Simulation summary

α-cristobalite SiO2(101) with 4.9 single silanols per nm², band of the O-H stretch of hydrogen-bonded OH bonded to Si (one mode per cell) at the reacting site before the step Zr-O-H* + Hf(NMe2)4 → Zr-O-Hf(NMe2)3* + HNMe2 (earlier: ZrCl4 binds at O-H and loses Cl as HCl, then H2O replaces the grafted group's Cl with OH, releasing HCl (three times)), 1.6 nm² cell / r²SCAN+rVV10 (remark: not checked against measurements) / infrared intensity (per cell, field normal to the surface) 250 km/mol